1. Ti2LiI6 [P-1, no. 2]: r²SCAN+U+rVV10 E_exf per unit area 12.5 meV Å⁻², energy of exfoliation 62 meV atom⁻¹, interlayer binding energy for an energetically more favourable stacking 13.0 meV Å⁻²
2. Al4P6S18 [C2, no. 5], neutral P vacancy (V_P), Wyckoff 4c, x = 0.15, y = 0.18, z = 0.83, phosphorus-rich: r²SCAN+rVV10 (remark: ends as S on P's site beside a vacancy of S) ΔEf 2.30 eV
3. (001) orthorhombic Zn2BaAs2 surface, terminated by Ba over As, from the bulk band edges: HSE06 ionization potential (IP) 3.16 eV
4. (20-1) GaBiY2S6 surface [P21/m, no. 11], terminated by S over Bi: r²SCAN+rVV10 filled surface-state level above Ev 0.39 eV, bulk CBM minus lowest unoccupied surface-state energy 0.28 eV, direction-averaged surface stress (tensile positive) 0.5 N/m